UPb (space group Pm-3m) was studied in rVV10 (remark: without LO-TO splitting), where its top optical phonon equals 99 cm⁻¹.

Within optPBE-vdW, tetragonal Y<sub>3</sub>CoZn<sub>2</sub> (space group P4/mmm) is found to have a spin polarisation near the Fermi level of -9.78 %, a largest spin moment on one atom of 0.886 μB, a magnetocrystalline anisotropy (positive for an easy axis) of 0.004 meV/atom, a magnetocrystalline anisotropy per volume (positive for an easy axis) of 0.032 MJ/m³ and an orbital moment of the most magnetic element of 0.061 μB.